According to LAK on r²SCAN geometries, an O atom (bonded to 2 Ga and 1 Zn; 3.74 Å from the defect) at interstitial H (charge +1; as a hydroxyl; nearest metals Ga at 2.3 Å, Zn at 2.6 Å, Zn at 2.9 Å, Zn at 3.6 Å and Zn at 3.6 Å) in low-density a-InGaZnO4 (ρ = 5.53 g/cm³) (remark: such values missed their lab check; a learned potential made the glass; includes a lasting rearrangement of the glass) has a ¹⁷O quadrupole coupling C_Q (eQV_zz/h) of 5.47 MHz.